Computed values

AlNi$_4$ZnZr$_2$ (P$\bar{3}$m1) / PET-OMat-S (machine-learned potential) / formation enthalpy -0.54 eV per atom
La2YTl3Se6 (C2/m) / rVV10 (remark: doubtful: it includes the strain energy of another functional's geometry) / formation enthalpy -1.42 eV per atom